Computed values

Crystal & Symmetry & Functional & Result \\
\hline
FrH$_4$I$_3$ & C2/m & r²SCAN+rVV10 & ΔE$_{hull}$ 32 meV atom⁻¹; mass per unit volume 3.98 g/cm^3; formation energy E$_f$ calculated with spin–orbit coupling (SOC) -0.426 eV/atom \\
C$_{26}$H$_{32}$CaN$_2$O$_{14}$P$_2$ & P$\bar{1}$ & r²SCAN+rVV10 & ΔE$_{hull}$ 151 meV atom⁻¹; cohesive energy per atom 4.95 eV/atom; mass per unit volume 1.64 g/cm^3 \\